Simulation summary

transition-state theory on r2SCAN+rVV10 gives H2 adsorbed on hydroxylated monoclinic ZrO2(-111), with 4.5 bridging OH per nm², carrying the product of O-H* + Ru(cymene)(chd) → O-Ru(cymene)(chd·H)* (A = 1.33 nm², P = 10 Pa) (remark: not checked against measurements) a log10 of the equilibrium site occupancy (fraction of sites) by the intact molecule at 250 °C, neglecting reactions of -8.7. transition-state theory on r2SCAN+rVV10 predicts that H2 adsorbed on a full inhibitor layer of 1-hexyne (bound by BuCCH → C6H9* + ½ H2; 5.6 per nm²) on bare TiN(100) (1.78 nm² cell, gas at 10 Pa) (remark: this method missed its lab check on layers' densities and losses; may be too slow, as its settled product isn't used) has a log10 of the equilibrium site occupancy (fraction of sites) by the intact molecule at 250 °C, neglecting reactions of -7.3. transition-state theory on rev-vdW-DF2//r2SCAN+rVV10 gives tricarbonyl(1,3-cyclohexadiene)ruthenium adsorbed on a full inhibitor layer of butanethiol (bound by BuSH → C4H9S* + ½ H2; 6.1 per nm²), less one molecule per cell, on bare Cu(111) (1.48 nm² cell, gas at 10 Pa) (remark: not checked against measurements; with estimated vibrations) a log10 of the equilibrium site occupancy (fraction of sites) by the intact molecule at 250 °C, neglecting reactions of -10.2. transition-state theory on optB88-vdW//r2SCAN+rVV10 gives (cyclopentadienyl)tris(dimethylamido)hafnium adsorbed on a full inhibitor layer of 1-hexyne (bound by BuCCH + OH* → C6H9* + H2O; 5.0 per nm²) on non-crystalline HfO2 with 6.7 surface OH groups per square nanometer (A = 1.19 nm², P = 10 Pa) (remark: not checked against measurements; one patch of a glass that a learned potential made; with estimated vibrations) a log10 of the equilibrium site occupancy (fraction of sites) by the intact molecule at 250 °C, neglecting reactions of -5.1. transition-state theory on rev-vdW-DF2//r2SCAN+rVV10 gives tetraisopropoxohafnium adsorbed on a full inhibitor layer of (dimethylamino)trimethylsilane (bound by SiMe3(NMe2) → SiC5H14N* + ½ H2; 1.9 per nm²) on bare Ru(0001) (1.57 nm² cell, gas at 10 Pa) (remark: not checked against measurements; with estimated vibrations) a log10 of the equilibrium site occupancy (fraction of sites) by the intact molecule at 250 °C, neglecting reactions of -9.7. transition-state theory on ωB97M-V//r2SCAN+rVV10 predicts that MoO2Cl2 adsorbed on a full inhibitor layer of octylphosphonic acid (bound by OctPO3H2 → OctPO3H2*; 4.5 per nm²) on non-crystalline Al2O3 with 7.2 surface OH groups per square nanometer (A = 1.11 nm², P = 10 Pa) (remark: not checked against measurements; one patch of a glass that a learned potential made; the reference layer relaxed to a lower form; the slab has a lower form; with estimated vibrations) has a log10 of the equilibrium site occupancy (fraction of sites) by the intact molecule at 400 °C, neglecting reactions of -10.0. transition-state theory on rev-vdW-DF2//r2SCAN+rVV10 gives MoCl5 adsorbed on a full inhibitor layer of 1,2-ethanedithiol (bound by ethanedithiol → C2H5S2* + ½ H2; 3.4 per nm²) on pristine W(110) (A = 1.48 nm², P = 10 Pa) (remark: not checked against measurements; the adsorbed precursor is ionized, so this holds only at about one per cell; with estimated vibrations) a log10 of the equilibrium site occupancy (fraction of sites) by the intact molecule at 400 °C, neglecting reactions of 0.0. transition-state theory on r2SCAN+rVV10 gives MoF6 adsorbed on a full inhibitor layer of butylphosphonic acid (bound by BuPO3H2 → PC4H10O3* + ½ H2; 5.9 per nm²), less one molecule per cell, on pristine Mo(110) (A = 1.54 nm², P = 10 Pa) (remark: not checked against measurements; each molecule is taken to wait as the bound ion; the adsorbed precursor is ionized, so this holds only at about one per cell; the reference layer relaxed to a lower form; with estimated vibrations) a log10 of the equilibrium site occupancy (fraction of sites) by the intact molecule at 400 °C, neglecting reactions of 0.0. transition-state theory on r2SCAN+rVV10 gives H2 adsorbed on methylated amorphous SiO2 (a model of SiOCH), with 2.8 Si-CH3 and 1.4 OH per nm², carrying the product of O-H* + Mo(cht)(CO)3 → O-Mo(CO)3(cht·H)* (A = 1.45 nm², P = 10 Pa) (remark: not checked against measurements; one patch of a glass that a learned potential made; the precursor's own reaction is doubtful; the slab may have a lower form) a log10 of the equilibrium site occupancy (fraction of sites) by the intact molecule at 250 °C, neglecting reactions of -7.9. transition-state theory on rev-vdW-DF2//r2SCAN+rVV10 gives dicarbonyl(cyclopentadienyl)(ethyl)ruthenium adsorbed on non-crystalline RuO2 skin on Ru(0001) carrying 3.8 OH groups per nm² (native oxide of ruthenium, modelled) (A = 1.57 nm², P = 10 Pa) (remark: not checked against measurements; its electronic state is in doubt; one patch of a glass that a learned potential made) a log10 of the equilibrium site occupancy (fraction of sites) by the intact molecule at 250 °C, neglecting reactions of -7.1.